transition-state theory on ωB97M-V//r²SCAN+rVV10 predicts that MoO2Cl2 adsorbed on a full inhibitor layer of butylphosphonic acid (bound by BuPO3H2 + OH* → PC4H10O3* + H2O; 0.7 per nm²) on methyl-functionalized amorphous SiO₂ (model of SiOCH) with 2.8 Si-CH₃/nm² and 1.4 OH/nm² (1.45 nm² supercell, gas pressure 10 Pa) (remark: not checked against measurements; one patch of a glass that a learned potential made; the slab may have a lower form; with estimated vibrations) has a log10 of the equilibrium fractional coverage by the intact molecule, ignoring reactions (400 °C) of -7.3.